Simulation summary

## LaCeIr<sub>2</sub>Ga<sub>6</sub> (space group Amm2, orthorhombic), biaxially strained by +1% in the (001) plane
MACE-MPA-0 (machine-learned potential) results
remark: without LO-TO splitting
highest optical phonon frequency at Γ: 240 cm⁻¹

## Li<sub>4</sub>CuNBrCl (space group Imm2, orthorhombic), biaxially strained by -0.5% in the (010) plane
PBEsol results
remark: without LO-TO splitting
highest optical phonon frequency at Γ: 807 cm⁻¹